Computed values

Formula	Method	Remark	Substitution energy E_sub (W on the Ti site, elemental solid reference states) [eV]
W in place of one Ti atom 2.2 Å below the Ti(0001) surface	RPBE on rescaled rev-vdW-DF2 geometries	the same calculation in rev-vdW-DF2 missed its lab check on pure metals; magnetic, but relaxed without spin	0.62